Formula & Symmetry & System & Method & Remark & Result \\
\hline
Tl2AsBi & I-42d & - & DFT (PBEsol) & - & volume per atom 35 Å^3/atom \\
monoclinic MoMgS$_{4}$ & #13 & - & r2SCAN+rVV10 & - & theoretical bandgap energy 0.0 eV \\
cubic Pt$_{7}$Nb & #225 & - & MACE-MPA-0 (machine-learned potential) & - & polycrystalline shear modulus in the Voigt-Reuss-Hill approximation 75.35 GPa; Young's modulus (Voigt–Reuss–Hill average) 205.6 GPa; C$_{11}$ 322.5 GPa; C$_{12}$ 217.6 GPa; C$_{44}$ 96.00 GPa; Poisson's ratio (Voigt–Reuss–Hill average) 0.364 \\
rhombohedral Fe$_{9}$Hf$_{2}$Sc & #166 & uniaxially strained by -4.5% along [0001], zero transverse strain & DFT (PBEsol) & - & average distance from each atom to its closest neighbor 2.421 Å; distance from hafnium to the closest atom in its first coordination shell 2.719 Å; first-shell Hf bond distance (max.) 3.146 Å \\
rhombohedral WMn$_{3}$O$_{6}$ & #148 & -1% uniaxial strain parallel to [11$\bar{2}$0] & PBEsol+DMFT & not the ground state & maximum long-time d-shell magnetic moment in the paramagnetic phase 4.825 μ_B; largest instantaneous d-electron local moment 4.843 μ_B \\
Bi2TeO6 & Aea2 & - & r2SCAN meta-GGA & - & electron band mass 0.49 mₑ \\
rhombohedral Ga$_{2}$AuPt$_{4}$La & #166 & - & PET-OMat-S (machine-learned potential) & - & volume per atom 19 Å^3/atom \\
hexagonal V$_{2}$ScB$_{6}$ & #191 & - & SevenNet-l3i5 (machine-learned potential) & - & K$_{0}$ 256 GPa \\
trigonal V$_{2}$NiCoSb$_{4}$ & #164 & - & r2SCAN meta-GGA & - & E$_{form}$ 0.0 eV/atom \\
C6H8N3O5Re & P-1 & at 2 GPa & r2SCAN+D3(BJ) & - & lattice constant a 4.837 Å; lattice parameter b 8.915 Å; unit-cell parameter c 10.06 Å; D$_{calc}$ 3.091 g/cm^3; average distance from each atom to its closest neighbor 1.227 Å; distance from rhenium to the closest atom in its first coordination shell 1.717 Å \\
monoclinic SnSi$_{4}$O$_{9}$ & #5 & at 3 GPa & DFT (PBEsol) & - & volume per atom 11 Å^3/atom \\
In4PbGe3Te4 & Pm & +1.5% biaxial strain in the (001) plane & HSE06+D3(BJ) & - & volume per atom 32 Å^3/atom \\